Ru(acac)3* → Ru(acac)2* + acac* on H-precovered Ru(0001) (7.5 H/nm²), 1.59 nm² cell, acac: acetylacetonate by optB88-vdW//rev-vdW-DF2 (remark: the same calculation in rev-vdW-DF2 missed its lab check on clean surfaces' barriers; DFT didn't follow the whole path; the clean surface's value is doubtful) -> transition-state destabilisation relative to the clean surface, both energies referenced to the gas (positive = less stable) 0.36 eV
surface reaction CH2CHCH2(ads) → CH2CHCH(ads) + H(ads) on Co/Si-terminated CoSi(100) with 13.7 Si adatoms per nm², 1.17 nm² cell by optB88-vdW//rev-vdW-DF2 (remark: the same calculation in rev-vdW-DF2 missed its lab check on clean surfaces' barriers; the barrier may be far too high, as the path may not begin at the reactant's lowest pose) -> transition-state destabilisation relative to the clean surface, both energies referenced to the gas (positive = less stable) 0.49 eV